When 2H-SiC in P6_3mc, hexagonal (under biaxial strain of +1% in the (0001) plane, other dimensions fixed) is calculated with PET-OMat-S+D3(BJ) (machine-learned potential), the E_strained − E_unstrained is 3.874 meV per atom and the average in-plane stress (σ_xx + σ_yy)/2 (tensile > 0) is 5.873 GPa.
We ran SevenNet-l3i5 (machine-learned potential) on Ga3B2N5 in I-4m2 (+4.5% shear strain between [001] and [110]) and found that its E_strained − E_unstrained is 8.770 meV per atom and its tangential stress is 6.800 GPa.
We ran PET-OMat-S (machine-learned potential) on an ultrathin sheet of GeSb2STe3 (uniaxially strained in-plane by -1.5%, normal to a shortest lattice vector) and found that its E_strained − E_unstrained is 0.730 meV per atom and its 2D uniaxial stress σ (positive in tension) is -0.689 N/m.
When Al2TaNbO8 in Cm, monoclinic (under biaxial strain of -3% in the (001) plane) is calculated with PET-MAD-S 1.6+D3(BJ) (machine-learned potential), the E_strained − E_unstrained is 20.42 meV per atom and the average in-plane stress (σ_xx + σ_yy)/2 (tensile > 0) is -8.932 GPa.
We ran SevenNet-0 (machine-learned potential) on Pb4Sn2S4TeSe in Amm2 (-0.5% biaxial strain in the (001) plane) and found that its E_strained − E_unstrained is 0.156 meV per atom and its average in-plane stress (σ_xx + σ_yy)/2 (tensile > 0) is -0.191 GPa.
When Cd2SSe in P3m1 (+3% uniaxial strain along [0001]) is calculated with revTPSS, the E_strained − E_unstrained is 4.011 meV per atom and the uniaxial stress (tension positive) is 1.698 GPa.
When Co3NiSi4 in R3, rhombohedral (+3% uniaxial strain parallel to [1-100]) is calculated with SevenNet-0 (machine-learned potential), the E_strained − E_unstrained is 5.942 meV per atom and the uniaxial stress (tension positive) is 5.675 GPa.
When Cd3Se2Te in P3m1, trigonal (shear strain of +1.2% between the [1-100] and [11-20] directions) is calculated with PBEsol, the E_strained − E_unstrained is 0.183 meV per atom and the tangential stress is 0.178 GPa.
When high quartz (SiO2) (under biaxial strain of +3% in the (0001) plane) is calculated with MACE-MPA-0+D3(BJ) (machine-learned potential), the E_strained − E_unstrained is 10.96 meV per atom and the average in-plane stress (σ_xx + σ_yy)/2 (tensile > 0) is 4.195 GPa.
When WMoS4 in P-3m1, trigonal (under biaxial strain of -0.5% in the (0001) plane) is calculated with PBE+D3(BJ), the E_strained − E_unstrained is 0.803 meV per atom and the average in-plane stress (σ_xx + σ_yy)/2 (tensile > 0) is -1.490 GPa.
When Nb3Ir in Pm-3n (+2.4% biaxial strain in the (001) plane) is calculated with PBEsol, the E_strained − E_unstrained is 27.24 meV per atom and the average in-plane stress (σ_xx + σ_yy)/2 (tensile > 0) is 10.94 GPa.
We ran GFN1-xTB (tight binding) on WSSe in P-3m1, trigonal (under biaxial strain of -1.2% in the (0001) plane) and found that its E_strained − E_unstrained is 3.645 meV per atom and its average in-plane stress (σ_xx + σ_yy)/2 (tensile > 0) is -2.768 GPa.
We ran PBE on Li2PdP2O7 in Imma (+1.5% uniaxial strain along [100]) and found that its E_strained − E_unstrained is 0.133 meV per atom and its uniaxial stress (tension positive) is 0.369 GPa.
We ran LDA on C in Fd-3m (-2% biaxial strain in the (001) plane) and found that its E_strained − E_unstrained is 16.93 meV per atom and its average in-plane stress (σ_xx + σ_yy)/2 (tensile > 0) is -25.21 GPa.
When HfZrSi2O8 in I-4m2, tetragonal (under biaxial strain of +3% in the (001) plane, other dimensions fixed) is calculated with optB88-vdW, the E_strained − E_unstrained is 26.25 meV per atom and the average in-plane stress (σ_xx + σ_yy)/2 (tensile > 0) is 11.66 GPa.
We ran PBEsol on Mg2BVO6 in R3, rhombohedral (-4.5% uniaxial strain parallel to [11-20]) and found that its E_strained − E_unstrained is 15.86 meV per atom and its uniaxial stress (tension positive) is -11.72 GPa.
We ran PET-OMAD-S (machine-learned potential) on rocksalt TiN (+0.8% uniaxial strain parallel to [111]) and found that its E_strained − E_unstrained is 0.659 meV per atom and its uniaxial stress (tension positive) is 2.832 GPa.
When Heusler TiFe2Sn in Fm-3m, cubic (under biaxial strain of -1% in the (001) plane) is calculated with PBEsol, the E_strained − E_unstrained is 3.586 meV per atom and the average in-plane stress (σ_xx + σ_yy)/2 (tensile > 0) is -4.080 GPa.
We ran PET-MAD-S 1.6 (machine-learned potential) on Nb3CN2 in P-3m1 (+1.2% biaxial strain in the (0001) plane) and found that its E_strained − E_unstrained is 2.036 meV per atom and its average in-plane stress (σ_xx + σ_yy)/2 (tensile > 0) is 2.523 GPa.
When Zn3STe2 in Cm, monoclinic (under biaxial strain of +3% in the (010) plane) is calculated with PET-OMat-S (machine-learned potential), the E_strained − E_unstrained is 13.61 meV per atom and the average in-plane stress (σ_xx + σ_yy)/2 (tensile > 0) is 2.697 GPa.
We ran LDA on H4NF in P63mc (+1% biaxial strain in the (0001) plane) and found that its E_strained − E_unstrained is 0.236 meV per atom and its average in-plane stress (σ_xx + σ_yy)/2 (tensile > 0) is 0.402 GPa.
We ran PBEsol on Ge2SbPO in Cm, monoclinic (under biaxial strain of -1.5% in the (100) plane) and found that its E_strained − E_unstrained is 3.891 meV per atom and its average in-plane stress (σ_xx + σ_yy)/2 (tensile > 0) is -1.916 GPa.
We ran PBEsol on Fe2O3 in R-3c, rhombohedral (under biaxial strain of +2% in the (0001) plane) (remark: doubtful) and found that its E_strained − E_unstrained is 6.767 meV per atom.
When GeBi2Sb2Te7 in P-3m1 (+1.5% uniaxial strain along [11-20]) is calculated with LDA, the E_strained − E_unstrained is 1.328 meV per atom and the uniaxial stress (tension positive) is 0.897 GPa.
We ran SevenNet-0 (machine-learned potential) on Mg6Zn2Te7Se in Imm2, orthorhombic (under biaxial strain of -0.75% in the (001) plane) and found that its E_strained − E_unstrained is 0.812 meV per atom and its average in-plane stress (σ_xx + σ_yy)/2 (tensile > 0) is -0.664 GPa.
When FeCo2Pd in P4mm (+1.2% biaxial strain in the (110) plane) is calculated with PET-OMat-S (machine-learned potential), the E_strained − E_unstrained is 2.151 meV per atom and the average in-plane stress (σ_xx + σ_yy)/2 (tensile > 0) is 2.248 GPa.
When paraelectric LiNbO3 in R-3c, rhombohedral (under biaxial strain of +1.5% in the (11-20) plane) is calculated with PET-OMat-S (machine-learned potential), the E_strained − E_unstrained is 4.559 meV per atom and the average in-plane stress (σ_xx + σ_yy)/2 (tensile > 0) is 4.329 GPa.
When GeSi3 in P-4m2 (-3% biaxial strain in the (100) plane) is calculated with PBE, the E_strained − E_unstrained is 23.22 meV per atom and the average in-plane stress (σ_xx + σ_yy)/2 (tensile > 0) is -5.953 GPa.
We ran PBE on MgLa2TiO6 in P2_1/c, monoclinic (under biaxial strain of -3% in the (001) plane) and found that its E_strained − E_unstrained is 19.84 meV per atom and its average in-plane stress (σ_xx + σ_yy)/2 (tensile > 0) is -8.527 GPa.
When GeSi4C5 in Cm, monoclinic (+3% axial strain along [010] at fixed cross-section) is calculated with RPBE+D3 (remark: doubtful: it includes the strain energy of another functional's geometry), the E_strained − E_unstrained is 7.706 meV per atom.
We ran GFN1-xTB (tight binding) on Ti6CN5 in P2/m, monoclinic (-3% uniaxial strain parallel to [010]) and found that its E_strained − E_unstrained is 7.621 meV per atom and its uniaxial stress (tension positive) is -9.366 GPa.
When VFe2Al in Fm-3m (-1.5% uniaxial strain along [001]) is calculated with LDA, the E_strained − E_unstrained is 3.226 meV per atom and the uniaxial stress (tension positive) is -6.246 GPa.